We ran PBEsol on Ag2Ni2AsP (P4mm) and found that its N(E) within ~0.2 eV of E_F is 0.692 states/eV per atom, its C11 is 162.3 GPa, its C12 is 99.67 GPa, its C13 is 108.4 GPa, its C33 is 190.1 GPa and its C44 is -8.03 GPa.